Calculated properties

HSE06 run on vacancy on the P site near the interface of Al2O3 and In-terminated InP (001), interface 1, upper (001) surface of InP, cation-terminated, adjoining Al2O3: site 2.0 Å within InP, bonded to 4 In (remark: one site in one model; includes a wider rearrangement of the stack; a charge may be bound only by the small cell; this method missed its lab check) finished: vertical transition level relative to the valence band maximum of InP, q = +1 → 0 = 1.80 eV, relaxation energy after the vertical transition from charge +1 to 0 = 0.60 eV, vertical transition level relative to the valence band maximum of InP, q = 0 → +1 = 0.71 eV, relaxation energy after the vertical transition from charge 0 to +1 = 0.49 eV, configuration coordinate displacement ΔQ for the +1/0 transition = 6.9 amu^½ Å
HSE06 run on vacancy on the P site near the interface of HfO2 and In-terminated InP (001), interface 1, upper (001) surface of InP, cation-terminated, adjoining HfO2: site 8.0 Å within InP, bonded to 4 In (remark: one site in one model; a metastable level; not converged with the cell's size; this method missed its lab check; includes rebonding) finished: vertical transition level relative to the valence band maximum of InP, q = +1 → 0 = 1.66 eV, relaxation energy after the vertical transition from charge +1 to 0 = 0.49 eV, vertical transition level relative to the valence band maximum of InP, q = 0 → +1 = 0.72 eV, relaxation energy after the vertical transition from charge 0 to +1 = 0.46 eV, configuration coordinate displacement ΔQ for the +1/0 transition = 9.8 amu^½ Å